Fe2IrRh6 (C2/m) by r2SCAN meta-GGA => density of states within about 0.2 eV of the Fermi level 1.127 states/eV per atom, spin polarisation near the Fermi level 20.21 %, largest spin moment on one atom 3.167 μB
Fe2Co3Pd3 (P3m1), (11-20) surface, 5.3 Å film by HISS => density of states within about 0.2 eV of the Fermi level 0.178 states/eV per atom, spin polarisation near the Fermi level 39.01 %, largest spin moment on one atom 3.453 μB
RuCuGa$_2$ (P4/mmm), (110)-oriented surface, 8.8 Å film by WC => density of states within about 0.2 eV of the Fermi level 0.491 states/eV per atom
Y$_3$Pd$_2$ (P4/mbm), (100)-oriented surface, 11.5 Å film by HISS => density of states within about 0.2 eV of the Fermi level 0.777 states/eV per atom